Lu substituting for Ti in ramsdellite TiO2 (Pnma) (1 in 8) was studied in HSE06, where its ΔE_sub equals 2.05 eV.
Within HSE06, F substituting for S in 2H-NbS2 (P63/mmc) (1 in 16) (remark: doubtful: it includes the strain energy of another functional's geometry) is found to have a ΔE_sub of -2.49 eV.
Within MACE-MPA-0 (machine-learned potential), tungsten incorporated on the zirconium sublattice in Co2Si2Zr (I4/mmm, #139) (1 in 5) is found to have a ΔE_sub of 3.42 eV.
Within r2SCAN, titanium incorporated on the scandium sublattice (12-fold site) in As2RhSc6 (P31m, #157) (1 in 18) is found to have a ΔE_sub of 0.18 eV.
Niobium incorporated on the titanium sublattice in Ir2Sn3Ti3 (P-62m, #189) (1 in 9) was studied in SCAN+rVV10 (remark: doubtful: it includes the strain energy of another functional's geometry), where its ΔE_sub equals 0.82 eV.
Tungsten incorporated on the arsenic sublattice in enargite AsCu3S4 (1 in 4) was studied in r2SCAN, where its ΔE_sub equals -0.87 eV.
Within N12, arsenic incorporated on the sulfur sublattice in Ag2GeHgSTe3 (Cm, #8) (1 in 4) (remark: doubtful: it includes the strain energy of another functional's geometry) is found to have a ΔE_sub of 0.95 eV.
Pb substituting for In in La2ScInO6 (P21/c) (1 in 4) was studied in MACE-MPA-0 (machine-learned potential), where its ΔE_sub equals 2.45 eV.
Cu substituting for V (site 1 of 3) in V5S8 (C2/m) (1 in 10) was studied in MACE-MPA-0 (machine-learned potential), where its ΔE_sub equals 1.79 eV.
Ti substituting for Ta (site 2 of 2) in ZrTa4C5 (I4/mmm) (1 in 20) was studied in PBEsol, where its ΔE_sub equals -0.80 eV.
Cobalt incorporated on the rhodium sublattice in half-Heusler RhScTe (1 in 8) was studied in r2SCAN+rVV10, where its ΔE_sub equals 1.28 eV.
Within MS-B86bl, niobium incorporated on the tantalum sublattice in C4SiTaTi6 (P-6m2, #187) (1 in 4) (remark: doubtful: it includes the strain energy of another functional's geometry) is found to have a ΔE_sub of -0.02 eV.
Within HSE06, Co substituting for Zn in spinel ZnGa2O4 (Fd-3m) (1 in 4) is found to have a ΔE_sub of -0.01 eV.
Germanium incorporated on the silicon sublattice in Fe3C-type Pt3Si (1 in 8) was studied in PBEsol, where its ΔE_sub equals 0.94 eV.
Within MS1, selenium incorporated on the oxygen sublattice (next to 2 Ca and 2 Sn) in CaO3Sn (Pnma, #62) (1 in 24) (remark: doubtful: it includes the strain energy of another functional's geometry) is found to have a ΔE_sub of 4.91 eV.
Er substituting for Y in double perovskite Ba2YSbO6 (Fm-3m) (1 in 4) was studied in PET-OMat-S+D3(BJ) (machine-learned potential), where its ΔE_sub equals -0.14 eV.
Ruthenium incorporated on the iridium sublattice in GaIr2Ni (Fm-3m, #225) (1 in 16) was studied in SCAN+rVV10 (remark: doubtful: it includes the strain energy of another functional's geometry), where its ΔE_sub equals -0.31 eV.
Tungsten incorporated on the molybdenum sublattice (next to 2 Mo and 6 V) in Mo4V3 (R-3, #148) (1 in 16) was studied in r2SCAN, where its ΔE_sub equals 0.08 eV.
Arsenic incorporated on the tellurium sublattice in CsRbSeTe (P3m1, #156) (1 in 9) was studied in PET-OMat-S (machine-learned potential), where its ΔE_sub equals 1.45 eV.
Within PBEsol, As substituting for Si in Pd2Si (Fm-3m) (1 in 8) is found to have a ΔE_sub of 1.13 eV.
Within MACE-MPA-0 (machine-learned potential), gold incorporated on the silicon sublattice in Heusler Co2MnSi (1 in 8) is found to have a ΔE_sub of 2.57 eV.
Ga substituting for Ge (4-fold site) in La2Ni4AgGe3 (C222) (1 in 9) was studied in PET-OMAD-S (machine-learned potential), where its ΔE_sub equals 0.21 eV.
Tellurium incorporated on the sulfur sublattice (site 5 of 6) in Cd3HgS6Zn2 (P3m1, #156) (1 in 18) was studied in SevenNet-l3i5 (machine-learned potential), where its ΔE_sub equals 0.41 eV.
Within r2SCAN, yttrium incorporated on the zirconium sublattice (site 1 of 2) in B2Co3Zr (R-3m, #166) (1 in 6) is found to have a ΔE_sub of 0.81 eV.